Simulation summary

- C2H6 adsorbed on TiN(111), with a full layer of O in the places of the next N, coverage 1.08 per nm², intact: r2SCAN+rVV10 (remark: an idealized termination) shortest nonbonded distance from adsorbate C to surface Ti 3.92 Å, largest change in C-H bond length on adsorption 0.001 Å, largest change in C-C bond length on adsorption 0.000 Å